Computed values

## Nb3Se4 in P6_3/m, no. 176, geometry optimized at the r²SCAN level
PBEsol + Boltzmann transport with a constant mean free path results
remark: the same calculation in r2SCAN missed its lab check; the mean Hall coefficient's sign depends on the scattering that is assumed; so anisotropic that a polycrystal's value can lie far from the mean
effective carrier density derived from the magnitude of the averaged Hall coefficient at 295 K: 0.342 ×10²² cm⁻³

## neutral Sn atom interacting with a neutral Cs atom in vacuum, spin treatment: unrestricted, state: lowest found
scalar-relativistic ωB97M-V results
remark: unlike r2SCAN's
2M_S at R = 0.7 Å: 3
2M_S at R = 2.6 Å: 1

## α-Al2O3, Ir replacing Al (Ir_Al), total magnetic moment 3 μB for q = +3 and 2 μB for q = +2
HISS results
total mass-weighted distortion ΔQ (+3/+2): 1.07 amu^½ Å
maximum atomic displacement between charge states +3 and +2: 0.10 angstrom

## reaction of [WO2(OH)2(H2O)2] with C3H6O3 in water to give [WO(C3H4O3)(OH)2(H2O)] and 2 H2O, ligand, in any protonation state: L-lactate
PBE0-D3(BJ)/SMD//B3LYP-D4 with 12 explicit outer waters results
remark: not checked against measurements, and ωB97M-V/SMD's mean absolute error on binding constants is 1.8 log units
decimal logarithm of the equilibrium constant K at 25 °C: 4.5

## NbBr* + H* → Nb* + HBr* step on the Si-terminated (10-12) facet of NbSi2
rev-vdW-DF2 results
remark: this method puts whole depositions too far uphill; the surface itself rearranges
reaction energy at infinite separation of the adsorbed species: 2.51 eV

## H2SO4-assisted hydrolysis of the Si–O bond in the SiO2 cluster model Si(OH)3-OSi(OH)3 in aqueous solution, associative mechanism, 3 additional explicit waters, preformed etchant complex at 1 mol/L
LC-ωPBE-D3(BJ)/SMD//B3LYP-D4 results
remark: this method missed its lab check; in ωB97M-V/SMD it lies below a neighboring minimum, so is no barrier from that side
ΔG‡(TS1) vs. separated reactants (Si–O formation, 25 °C): 56.3 kJ mol⁻¹

## a free-standing (101) film of 8 cation layers cut from polar orthorhombic (Pca21) HfO2, polar axis c, with 1 × (O replaced by 2 F) on each face per 36 Å² cell
r2SCAN on r2SCAN+rVV10 geometries results
remark: not checked against measurements; it may have no barrier to the lower form; only metastable
vacuum level of the positively polarized surface relative to the negatively polarized surface: -2.35 eV

## Σ5 (210)[001] symmetric tilt grain boundary in rutile TiO2
DFT-PBEsol results
remark: not checked against measurements; may depend on the cell's size; a lower structure may exist
γ_GB: 0.693 J/m2

## Ga2O3 in the amorphous phase, Ga atom (bonded to 5 O; 3.73 Å from the defect) at interstitial H (charge -1; as H on metal; nearest metals Ga at 1.6 Å, Ga at 2.3 Å, Ga at 2.6 Å, Ga at 2.7 Å and Ga at 3.1 Å)
DFT (r2SCAN) results
remark: not checked against measurements; a learned potential made the glass; usually not the lowest form at this charge; includes a lasting rearrangement of the glass; without the cell's charged background, about 0.2 eV higher per unit of positive charge; with the core hole its sign may differ
ΔE_B(Ga 1s, initial state) with respect to the pristine-film Ga average: -0.06 eV
initial-state Ga 1s core-level binding energy shift relative to the same atom in the defect-free structure: -0.04 eV

## Si substituting for Co at the coincidence interface of Si-terminated CoSi2(111) with β-Si3N4(0001), substituting on the most compressed Co site, one antisite atom per 0.49 nm², matched at 4:1 surface cells, rotated by 0°, Si3N4 strained by -1.2% and -1.2%
DFT (r2SCAN) results
remark: not checked against measurements; an idealized interface, with no sites tried inside the Si3N4
bulk-to-segregation-site energy difference for the solute, substitutional in bulk CoSi2 as reference (negative = exothermic segregation): 0.51 eV

## germanium–chlorine bond scission in Ge(OH)3-Cl on reaction with OH⁻ under aqueous conditions, 3 additional explicit H₂O, etchant at 1 mol L⁻¹, associative reaction path
ωB97M-V/C-PCM//B3LYP-D4 results
remark: this method missed its lab check
activation free energy at 25 °C (largest rise from the reactants or any earlier minimum): 31.3 kJ mol⁻¹
log10 of the reaction rate per bond in 1/s from the Eyring equation at 25 °C with 1 M etchant: 7.3

## polar orthorhombic ZrO2 (space group 29) with cation-site Er at 6.25% and compensating O vacancies on 1.56% of the O sublattice, σ = 0, single SQS configuration, Zr30Er2O63
r2SCAN+rVV10 results
remark: not checked against measurements
a-axis lattice constant: 5.279 angstrom
unit-cell dimension along the b axis: 5.075 angstrom
lattice constant c: 5.109 angstrom

## amorphous InGaZnO4, O atom (bonded to 1 In, 1 Ga and 2 Zn; 3.02 Å from the defect) at an O vacancy holding one H (charge -1; as H on metal; the missing O was bonded to 1 In and 3 Ga; nearest metals Ga at 2.0 Å, Ga at 2.2 Å, Ga at 2.5 Å, In at 2.5 Å and In at 2.9 Å)
HSE06 on r2SCAN geometries results
remark: such values missed their lab check; a learned potential made the glass; metals trap two of the electrons, and in HSE06 such forms are almost never as stable as charge +1
C_Q (e²qQ/h) of ¹⁷O: 3.20 MHz

## amorphous SiO2 with 4.1 OH per nm², reaction C5H9O2* + H2 → tBuCOOH + H* at a full inhibitor layer of pivalic acid (bound by tBuCOOH + OH* → C5H9O2* + H2O; 2.8 per nm²), 1.45 nm² cell, gas at 10 Pa
transition-state theory on HSE06-D3(BJ)//r2SCAN+rVV10 results
remark: r2SCAN+rVV10 missed its lab check on layers' densities and losses; one patch of a glass that a learned potential made; the slab has a lower form
Arrhenius activation energy E_a with the adsorbed state as initial state, T = 250 °C: 1.89 eV
log10[k(250 °C)/s⁻¹] for the adsorbed precursor state reacting: -8.4
log10(k_rev/s⁻¹) at 250 °C: 0.7
lg of the reactive collision probability at the surface at 250 °C: -20.6

## Mo_1 on Ti(0001)
transition-state theory on RPBE with PBEsol's prefactor results
remark: the same calculation in r2SCAN+rVV10 missed its lab check on barriers; functionals disagree on its spin; the prefactor is assumed, and may be tenfold off
adatom-surface atom exchange rate per path at 25 °C: 6.2e-05 s⁻¹
adatom-surface atom exchange rate per path at 100 °C: 0.13 s⁻¹
adatom-surface atom exchange rate per path at 250 °C: 740 s⁻¹
adatom-surface atom exchange rate per path at 400 °C: 91000 s⁻¹

## Fe in Im-3m, interstitial N, ferromagnetic, under 1 bar of N2, if no compound forms
PBEsol on rescaled RPBE geometries results
remark: the same calculation in RPBE missed its lab check on heats of solution
base-10 logarithm of the solid solubility of nitrogen at 100 °C in atoms per matrix atom: -3.7
base-10 logarithm of the solid solubility of nitrogen at 400 °C in atoms per matrix atom: -3.8
base-10 logarithm of the solid solubility of nitrogen at 800 °C in atoms per matrix atom: -3.7

## amorphous Si3N4 with 4.3 NH2 and 4.3 NH per nm², O atom (in C5HF6O2, which has no bond to the surface; bonded to C; accepting an H bond from N; one of 2 alike) of reacted hexafluoroacetylacetone (enol) (split into C5HF6O2 (with no bond to the surface) and H (on N)), coverage 0.86 per nm²
r2SCAN ΔSCF on r2SCAN+rVV10 geometries results
remark: not checked against measurements; one small patch, and a learned potential made the glass; the surface is metastable, as it has a lower form; other products may be lower
core-level O 1s binding-energy shift (relative to O bonded to C in gaseous Hhfac): -3.67 eV
initial-state part of the O 1s shift (relative to O bonded to C in gaseous Hhfac): -2.45 eV
final-state (screening) part of the O 1s shift (relative to O bonded to C in gaseous Hhfac): -1.22 eV

## vacant Si site on the Sc/Si-terminated (001) facet of ScSi (structure type CrB), non-reconstructed surface
RPBE + transition-state theory with r2SCAN vibrations results
remark: the same calculation in r2SCAN missed its lab check on pure metals' adatoms
log10[D_d (cm²/s)] along [100] at T = 300 °C: -13.0
base-10 logarithm of the surface mass-transport coefficient δD in cm³ s⁻¹ in the [100] direction at 100 °C, stoichiometric material: -37.8
base-10 logarithm of the surface mass-transport coefficient δD in cm³ s⁻¹ in the [100] direction at 300 °C, stoichiometric material: -28.0
base-10 logarithm of the surface mass-transport coefficient δD in cm³ s⁻¹ in the [100] direction at 400 °C, stoichiometric material: -25.3

## S substituting for Al at the Σ3 (111)[1-10] symmetric tilt grain boundary in CsCl-type NiAl, 7.04 solute atoms per nm²
LAK + Landauer transport results
remark: the same calculation in r2SCAN missed its lab check on pure metals' clean boundaries; the solute changed the boundary's structure; may not be converged
solute contribution to the specific grain boundary resistance: 1.22 fΩ m²
specific resistance: 1.93 fΩ m²
mean electron reflectance: 67.6 %
G/A (Landauer): 0.3494 ×10¹⁵ S/m²

## Al2SiO5 glass, one H2O molecule, at one cell's limiting aperture, a ring window of 3 Al, 4 Si and 7 O atoms, centered 1.45 Å from the closest atom of the undeformed glass, nearest contact H–O 1.71 Å
PBE0-D3(BJ) on r2SCAN+rVV10 geometries results
remark: not checked against measurements; a learned potential made the glass; for the intact gas, which may also react with the glass
energy barrier for permeation from the gas phase to the highest saddle point on the most favourable path through the glass: 1.09 eV
percolation barrier for diffusion through the glass, measured from the deepest site: 2.01 eV

## P2 adsorbed on Mo(321)
rev-vdW-DF2 results
remark: some starts fell apart, so it may be short-lived
net Bader charge of the adsorbate: -1.07 e
work function shift on adsorption at 1 adsorbate per 1.11 nm²: 0.28 eV
wavenumber of the stiffest harmonic adsorbate mode: 428 cm^-1

## gas-phase transition state [MoF6···Si(OH)(NH2)3]‡ leading to Mo(OSi(NH2)3)F5 + HF, singlet path; second reactant: a molecular model of a silanol on nitride; surface modeled: silicon nitride
ωB97X-D3(BJ) results
modulus of the imaginary frequency ω‡: 558 cm^-1
net Hirshfeld charge on the first reactant moiety: -0.08 e

## the reaction Al(CH3)2(Cp)* → Al(CH3)2* + (Cp)* on Al/Rh-terminated RhAl(110)
RPBE//rev-vdW-DF2 results
remark: only an estimate, as no saddle converged
activation barrier relative to the adsorbed reactant: 0.13 eV
transition-state energy relative to the gas-phase reactant: -0.38 eV

## wurtzite Ga0.75Sc0.25N with Lu on 2.08% of the cation sites, stress-free, one quasi-random Ga35Sc12LuN48 cell, single domain
DFT (r2SCAN) results
remark: the same calculation in r2SCAN+rVV10 missed its lab check
piezoelectric coefficient d33: 8.9 pm/V
piezoelectric coefficient d31: -3.6 pm/V
piezoelectric coefficient d15: -3.2 pm/V
effective piezoelectric coefficient d33,f of a clamped film along c: 5.69 pm/V